{"compound": "Sc8HfP6", "space_group": "R-3", "system": "at 1.5 GPa", "method": "hybrid DFT (HSE06)", "cell volume per atom [Å3/atom]": 20.0}
{"compound": "Al₄C₂SSe", "space_group": "I-4, No. 82", "method": "PET-OMat-S+D3(BJ) (machine-learned potential)", "remark": "without LO-TO splitting", "maximum zone-center phonon frequency (no LO-TO splitting) [cm^-1]": 763}
{"compound": "SbScO₃", "space_group": "R3m, No. 160", "method": "DFT-PBEsol", "K_0 [GPa]": 86}
{"compound": "tantalum oxide (Ta₆O)", "space_group": "C2/m, No. 12", "system": "under 6 GPa", "method": "hybrid DFT (HSE06)", "calculated band-gap energy [eV]": 0.00}
{"compound": "ruthenium palladium aluminum germanide (Ru₃Pd₃Al₅Ge)", "space_group": "Cmm2, No. 35", "method": "MS-PBEl", "remark": "doubtful: it includes the strain energy of another functional's geometry", "heat of formation [eV per atom]": -0.84}
{"compound": "sodium rhenium hydride (Na₃ReH₆)", "space_group": "Fm-3m, No. 225", "method": "PET-OMat-S (machine-learned potential)", "K_0 [GPa]": 40}
{"compound": "C₄H₁₁NO₂S", "space_group": "Pmn2₁, No. 31", "system": "+3.38% [100]/[001] shear strain", "method": "CHGNet 0.3.0+D3(BJ) (machine-learned potential)", "E(ε) − E(0) [meV atom⁻¹]": 0.305, "τ [GPa]": 0.338}
{"compound": "scandium molybdenum oxide (Sc₆MoO₁₂)", "space_group": "R-3, No. 148", "method": "MS-B86bl", "remark": "doubtful", "electron band mass [m_0]": 4.35}